DFT results

Q: What does r2SCAN+rVV10 give for C12H8Br2CoN4 in Pnnm?
A: The Br quadrupolar coupling constant CQ (absolute value) is 122 MHz and the highest-frequency Br NQR line is 61.0 MHz.

Task: estimate the r2SCAN+rVV10 result for Nb2PtSe4S2 in C2/m.
Answer: S quadrupolar coupling constant CQ (absolute value) 11.2 MHz and highest-frequency S NQR line 5.59 MHz

Task: estimate the r²SCAN result for B6CrTa2 in P6/mmm.
Answer: Cr quadrupolar coupling constant CQ (absolute value) 11.1 MHz and highest-frequency Cr NQR line 5.53 MHz

Task: estimate the r²SCAN result for La2Pd4Pt2Ge in I4/mmm.
Answer: Pd quadrupolar coupling constant CQ (absolute value) 137 MHz, highest-frequency Pd NQR line 40.6 MHz, EFG Vzz (Ge) -2.39 ×10²¹ V/m², (Vxx − Vyy)/Vzz at the Ge site 0.00, Ge quadrupolar coupling constant CQ (absolute value) 11.3 MHz and highest-frequency Ge NQR line 1.88 MHz